| crystal | symmetry | system | method | mean surface energy γ [J/m²] | tensile surface stress averaged over both faces and all in-plane directions [N/m] |
|---|---|---|---|---|---|
| Ti5Si | R32 | (0001) surface, ending in 3 Ti over Ti and, on the other side, ending in Ti over Si | r²SCAN | 2.19 | 2.6 |